DFT-PBEsol gives Ta₂NbSi₆ (C222, no. 21) a DOS within ~0.4 eV of E_F of 0.314 states/eV per atom.
DFT-PBE gives lead on the aluminum site (PbAl) (site 1 of 4) in TaTiAl₈ (P2/m, no. 10) (1 out of 32) a lattice parameter a of 5.186 angstrom, a lattice parameter b of 2.960 angstrom, a lattice parameter c of 11.31 angstrom, a mean distance between the dopant and its 12 nearest neighbours of 3.017 angstrom and a relative variation of the volume per atom of 1.948 %.